crystal, space group, case, experimental value, theory, result
ZrGe3Si2N8, Pm, -, -, PBE, average electron effective mass 0.35 m_e
Al4PSbAs2, I-4, "+2.4% biaxial strain in the (001) plane, other dimensions held", -, PBEsol, frequency of the lowest Γ-point optical mode (negative values denote imaginary frequencies) 93.78 cm^-1
AlSb (aluminum antimonide), F-43m, "+3% biaxial strain in the (111) plane, other dimensions held", unstrained AlSb (F-43m): hole mass 0.39 m_e, PBE, hole eff. mass (directional harmonic avg.) 0.134 m_e; energy difference ΔE with respect to the unstrained lattice 19.39 meV/atom; average in-plane stress (σxx + σyy)/2 (tensile > 0) 3.208 GPa
YAlO3 (yttrium orthoaluminate), R-3c, on the lattice of LaAlO3, -, HSE06@PBE, calculated smallest valence-to-conduction band gap at the same k-point 6.989 eV